DFT results

Crystal  System  Theory  Remark  ⁶⁹Ga quadrupolar coupling constant C$_Q$ [MHz]  Integrated spin magnetization in the atom's Voronoi volume [electrons]
monoclinic Ga$_2$O$_3$  gallium-site beryllium next to the gallium vacancy ($\mathrm{Be_{Ga}}$–$\mathrm{V_{Ga}}$), charge -1, spin 1/2, on the Ga site with 4 O at a mean 1.84 Å and the Ga site with 6 O at a mean 2.00 Å, about C1 symmetry, nucleus: Ga with 5 O at 1.86 to 2.05 Å, 2.72 Å from the atom with the most spin  PBEsol on HSE06 geometries  this charge is never the stable one; the ground state is unsure  16.5  0.003
wurtzite GaN  gallium-site silver ($\mathrm{Ag_{Ga}}$), charge +1, spin 3/2, about C3v symmetry, nucleus: Ga with 4 N at 1.93 to 1.96 Å, 3.24 Å from the atom with the most spin, mean of 3 alike  r2SCAN on HSE06 geometries  -  10.5  -0.001